First-principles data

Formula  Symmetry  Case  Functional  Remark  Result
iron monoboride  Pnma  -1% biaxial strain in the (010) plane  DFT-PBEsol  -  longest Fe bond length in the first coordination shell 2.121 angstrom; ε$_{⊥}$ (normal to the (010) plane) 1.245 %
RuFe$_{4}$  Fmmm  -  DFT-PBEsol  -  longest Fe bond length in the first coordination shell 2.950 angstrom
CoFe  Cmmm  -1% uniaxial strain along [001]  DFT-PBEsol  -  longest Fe bond length in the first coordination shell 2.430 angstrom; average lateral strain 0.338 %
RuFe  Cmmm  at 8 GPa  DFT-PBE  -  longest Fe bond length in the first coordination shell 3.007 angstrom; volume change -3.537 %
ScFeRh  Imma  -  DFT-PBE  -  longest Fe bond length in the first coordination shell 2.541 angstrom
Bi1 Fe2 O6 Ti1  R3, rhombohedral  +1.6% strain applied along the [1-100] axis  DFT-PBEsol  not the ground state; doubtful: the result may have an error that comes from the set-up or the analysis  longest Fe bond length in the first coordination shell 2.198 angstrom
Bi$_{2}$RuFeO$_{6}$  C2/m  at 3 GPa  DFT-r2SCAN  -  longest Fe bond length in the first coordination shell 1.992 angstrom; volume change -2.131 %
NiFe  C2/m  +1.5% uniaxial strain along [010]  DFT-PBE  -  longest Fe bond length in the first coordination shell 2.562 angstrom; average lateral strain -0.425 %